Simulation summary

Task: estimate the PBEsol result for MgScSe2I (I-4m2).
Answer: conduction-band effective mass 0.59 m_0

Task: estimate the PBEsol+D3(BJ) result for monoclinic Cs₃Mg₃Br₇Cl₂ (C2/m).
Answer: hole effective mass mh* harmonically averaged over directions 1.051 m_0 and ΔH_mix relative to CsMgCl₃ (R3̄m) and CsMgBr₃ (R3̄m) 6.399 meV/atom

Q: What does PBE give for the (0001) surface of trigonal Te (P3221) (9.9 Å film)?
A: The surface formation energy is 0.32 J m⁻².

Task: estimate the r2SCAN result for neutral antisite Te on the Se sublattice (next to 4 Be) in monoclinic Be₂Zn₃Se₂Te₃ (Cm) (30-atom cell, from the pure elements) (remark: doubtful: it includes the strain energy of another functional's geometry).
Answer: formation enthalpy 0.42 eV

Task: estimate the MACE-MPA-0 (machine-learned potential) result for cubic MgZnRh₄O₈ (F4̄3m).
Answer: vt (polycrystal) 2.511 km s⁻¹ and θD^el 373.1 K

Task: estimate the LDA result for Ti2IrNiSi2 (Pmn21).
Answer: calculated bandgap 0.00 eV

Q: What does HSE06 give for a trigonal TiSi₃C₄(112̄0) slab (P3m1) (7.8 Å film)?
A: The calculated bandgap is 1.53 eV.

Task: estimate the r2SCAN result for orthorhombic BiOI (Pnma).
Answer: ρ 7.313 g/cm^3, mean nearest-neighbor separation 2.481 angstrom, a-axis lattice constant 7.539 angstrom, b-axis lattice constant 4.103 angstrom, lattice parameter c 10.33 angstrom and mean nearest-neighbour (NN) distance of iodine for a coordination number of 3 3.394 angstrom
In the lab, BiOI (tetragonal, P4/nmm) shows a density of 7.92 g/cm³ (298 K).

Task: estimate the PBEsol result for a vanadium-on-Ti substitution in orthorhombic TiSi (Cmmm) (under +1.2% of biaxial strain in the (100) plane, 1 in 16).
Answer: substitutional energy 0.56 eV

Q: What does PBE+U give for a sheet of SnCrTe3?
A: The E_vac − E_CBM is 4.37 eV.

Task: estimate the BLYP result for monoclinic Na₈Tl₂Cl₃F₅Br₂ (Pm).
Answer: conduction-band effective mass 1.19 m_0

Task: estimate the HSE06 result for a Rh2O3(II)-type Al₂O₃(010) slab (9.6 Å film).
Answer: ionisation energy 7.56 eV

Task: estimate the PBE0@PBE result for a monoclinic InNbO₄(001) slab (P2/c) (10.4 Å film).
Answer: calculated bandgap 5.06 eV

Task: estimate the PBEsol result for a chalcopyrite AgGaS₂(110) slab (6.0 Å film).
Answer: calculated minimum vertical band gap 1.715 eV
In experiments on bulk AgGaS2 (chalcopyrite, I-42d), the band gap is 2.73 eV (300 K).

Q: What does MACE-MPA-0 (machine-learned potential) give for the (100) surface of Sc2Ni2Sn (P4/mbm) (10.7 Å film)?
A: The surface formation energy is 1.29 J m⁻².

Q: What does r2SCAN+rVV10 give for a rhombohedral NbSiC₂(112̄0) slab (R3m) (4.8 Å film) (remark: doubtful: it includes the strain energy of another functional's geometry)?
A: The surface formation energy is 2.10 J m⁻².

Q: What does SCAN give for rhombohedral BiSbSe₂Te (R3m)?
A: The conduction-band effective mass is 0.13 m_0.

Task: estimate the HSE06@PBE result for a 2H-AlP(112̄0) slab (9.7 Å film).
Answer: E_vac − E_CBM 3.65 eV

Task: estimate the r2SCAN result for Sr4Sb4BiP3 (I4mm).
Answer: formation energy -0.72 eV per atom

Task: estimate the LDA result for a sheet of alpha-MoO3 (Pnma) (1 layer).
Answer: ionisation energy 8.74 eV
When MoO3 (Pnma) is measured, the ionisation energy is 9.5 eV.

Q: What does LDA give for a NaCl-type HfC(110) slab (9.7 Å film)?
A: The mean nearest-neighbor separation is 2.200 angstrom, the slab thickness d between the centres of the outermost atoms is 7.935 angstrom and the shortest interatomic distance is 2.148 angstrom.

Task: estimate the SCAN result for a Ga-on-Si substitution in hexagonal SrAlSi (P6̄m2) (1 in 8) (remark: doubtful: it includes the strain energy of another functional's geometry).
Answer: substitutional energy -0.14 eV

Task: estimate the PBEsol result for Au substituting for Co in HfCoNiSi2 (I-4m2) (20% Au).
Answer: a-axis lattice constant 3.723 angstrom, lattice parameter c 9.718 angstrom, mean dopant–neighbour distance over the 4 closest atoms 2.403 angstrom and atomic volume change ΔΩ/Ω0 2.826 %

Task: estimate the PBEsol result for the (010) surface of HfZrS4 (P21/c) (9.4 Å film).
Answer: surface formation energy 0.57 J m⁻²